{"formula": "Hf4CoP", "sg": "P4/mcc", "case": "(001) surface, ending in half a plane of CoP over 4 Hf", "xc": "r2SCAN meta-GGA", "electron work function [eV]": 4.0}
{"formula": "Ti2Ag", "sg": "#139", "case": "(101) facet, terminated by half a plane of Ag, with Ti beneath", "xc": "r2SCAN meta-GGA", "electron work function [eV]": 3.9}